## GaCl3 on the wurtzite ZnO (10-10) surface, bare, coverage 0.75 per nm², intact
r2SCAN+rVV10 results
shortest bond length between an Cl atom of the adsorbate and an Zn atom of the surface: 2.37 Å
shortest bond length between an Ga atom of the adsorbate and an O atom of the surface: 1.96 Å
largest-magnitude change in Ga-Cl bond length on adsorption (signed): 0.250 Å